Simulation summary

Calculations on a SnAlTaTi5O(011) slab (space group Pmn21, orthorhombic) with DFT-PBEsol yield a surface energy γ of 2.02 J/m^2. Calculations on a CO2Te2F12(111) slab (space group C2/m, monoclinic) with r2SCAN+rVV10 yield a surface energy γ of 0.12 J/m^2. Calculations on a Cd4Ag15O20(10-14) slab (space group R3, rhombohedral) with DFT-r2SCAN yield a surface energy γ of 0.87 J/m^2. Calculations on a NiThLaN(101) slab (space group Cmcm, orthorhombic) (without spin polarization) with DFT (LDA) yield a surface energy γ of 1.21 J/m^2. Calculations on the (001) surface of Mg11BeSnSi11As24 (space group P1) with DFT-r2SCAN yield a surface energy γ of 0.82 J/m^2. Calculations on an Au7Cu11Si2(111) slab (space group Cm, monoclinic) with DFT-r2SCAN yield a surface energy γ of 1.19 J/m^2. With DFT-r2SCAN, we obtain for a Mg5Y(10-1) slab (space group P21/m, monoclinic) a surface energy γ of 0.81 J/m^2. With DFT-r2SCAN, we obtain for an In4NiSr(150) slab (space group Cmcm, orthorhombic) (without spin polarization) a surface energy γ of 0.78 J/m^2. With DFT-r2SCAN, we obtain for a Co5Ge(10-13) slab (space group P-3m1, trigonal) a surface energy γ of 2.17 J/m^2. Calculations on the (011) surface of VNiPt (space group Ama2) with DFT-r2SCAN yield a surface energy γ of 2.40 J/m^2. With DFT-r2SCAN, we obtain for a Sr2Si3O8(001) slab (space group P21/c, monoclinic) a surface energy γ of 0.55 J/m^2. With DFT-r2SCAN, we obtain for an IrSnBr5(001) slab (space group P21, monoclinic) a surface energy γ of 0.03 J/m^2. With r2SCAN+rVV10, we obtain for a Sn9Ga6Ba2Sb2(111) slab (space group F-43m, cubic) (remark: may be polar) a surface energy γ of 0.79 J/m^2. Calculations on a Co2Fe3Mn3Zr4(101) slab (space group Amm2, orthorhombic) with DFT-r2SCAN yield a surface energy γ of 2.27 J/m^2. With DFT-r2SCAN, we obtain for the (011) surface of Na7GdBe8GaO4(AsO4)7 (space group C2) a surface energy γ of 0.77 J/m^2. With DFT-r2SCAN, we obtain for a TaSr2Na3O6(10-1) slab (space group C2/m, monoclinic) a surface energy γ of 0.68 J/m^2. Calculations on an ordered Na0.5Li0.5NbTe2(101) slab (space group C2/m, monoclinic) with r2SCAN+rVV10 yield a surface energy γ of 0.48 J/m^2. With DFT-r2SCAN, we obtain for an Al2CaS4(010) slab (space group Fddd, orthorhombic) a surface energy γ of 0.46 J/m^2. With DFT-r2SCAN, we obtain for an Al7Ti(331) slab (space group Fm-3m, cubic) a surface energy γ of 1.13 J/m^2. Calculations on the (210) surface of MgRh2Ga (space group Fm-3m) with DFT-r2SCAN yield a surface energy γ of 2.06 J/m^2. With DFT-r2SCAN, we obtain for a PtPdSe2(100) slab (space group P42/m, tetragonal) a surface energy γ of 0.84 J/m^2. Calculations on the (31-1) surface of Li7BiS2 (space group C2/m) with r2SCAN+rVV10 yield a surface energy γ of 0.54 J/m^2. With DFT-r2SCAN, we obtain for a WTa4Ge3(112) slab (space group I4/mcm, tetragonal) a surface energy γ of 2.10 J/m^2. Calculations on an AlZn2Ni4Ge(01-15) slab (space group R-3m, rhombohedral) (without spin polarization) with DFT-r2SCAN yield a surface energy γ of 1.63 J/m^2.